Co2 Li1 O3 (#15)
functional: PBEsol
average Co-site bond length (first coordination sphere): 1.991 angstrom